Calculated properties

- K2AlGaSe4 [C2], C2 chemical order, 33% hetero-pairs: HSE06 relative energy vs. the C2 ordering with 100% heteroatomic pairs -0.948 meV/atom
- CsRbIn2Br4 [P1]: HSEsol (remark: doubtful: it includes the strain energy of another functional's geometry) relative energy vs. the C2 ordering with 100% heteroatomic pairs -3.078 meV/atom
- Sn2SSeTe2 [P2]: HSE06 (remark: doubtful: it includes the strain energy of another functional's geometry) relative energy vs. the C2 ordering with 100% heteroatomic pairs 6.124 meV/atom